First-principles data

Calculations on marcasite-type OsAs2 with an optimally tuned hybrid (PBE-based) yield a tuned short-range Fock exchange fraction α of 7.0 % and a spread of the WF selected for tuning of 2.75 Å².
Calculations on LiRh3O6 in C2/m with r2SCAN meta-GGA yield a formation enthalpy of -1.04 eV per atom.
Calculations on monoclinic Zn15Mg16KTe31I in Cm with HSEsol yield a calculated band gap of 2.29 eV.
With r2SCAN meta-GGA, we obtain for tetragonal Ga4Ru4Sc in I4mm (remark: the magnetic order is undecided) a net magnetization of 0.06 μB per atom.
With HSE06 hybrid DFT, we obtain for BSe in C2/m a calculated band gap of 3.00 eV.
Calculations on a (10-11) slab of trigonal Al2Ga4SbAs5 in P3m1 with r2SCAN+rVV10 yield a surface energy γ of 0.86 J m-2.
Calculations on Hf2CI2 in P-3c1 with r2SCAN+rVV10 yield a formation enthalpy of -0.97 eV per atom.
Calculations on the (001) surface of CuCrO4 in P21/m with r2SCAN+U+rVV10 yield a surface energy γ of 0.51 J m-2.
With the study of a defect (r2SCAN+rVV10, against HSE06's band edges), we obtain for P on S's site in KYSiS4 in P21 a ΔEf of the defect at midgap under optimal growth conditions for its formation of 1.44 eV.
With r2SCAN meta-GGA, we obtain for Ba12Pd23B in P3m1 (element: B) a main component Vzz of the boron EFG tensor of 0.74 10²¹ V/m², a ηQ(B) of 0.00, a ¹¹B quadrupolar coupling constant of 0.72 MHz and a pure quadrupole resonance frequency of ¹¹B of 0.36 MHz.
With HSE06 hybrid DFT, we obtain for orthorhombic Ti3Cu2La2O10 in Cmce a calculated Eg (direct) of 1.80 eV, a calculated E_gap with SO coupling of 1.79 eV, a ρ of 5.53 g/cm^3 and an E_hull (compound itself excluded from the hull) of 25 meV atom⁻¹.
With r2SCAN meta-GGA, we obtain for rhombohedral Nb12Ta7N20 in R-3m a K0 of 327 GPa.
With r2SCAN meta-GGA, we obtain for hexagonal Zr2CSb2 in P63/mmc a ρ of 6.30 g/cm^3, an E_coh of 5.49 eV per atom and a D(EF) of 0.284 per eV per atom.
With r2SCAN+rVV10, we obtain for CsSc3O5 in Pnma a K0 of 107 GPa.
Calculations on monoclinic Sn5Ni4CoZr3Sc2 in C2 with r2SCAN meta-GGA (remark: the magnetic order is undecided) yield a net magnetization of 0.13 μB per atom.
With r2SCAN meta-GGA, we obtain for a (001) slab of monoclinic Au3NiCa4 in Cm (spin-restricted) a surface energy γ of 0.58 J m-2.